Simulation summary

r²SCAN+D3(BJ) gives VW3Se5Te3 in Pm, No. 6 a volume of 22 Å³/atom.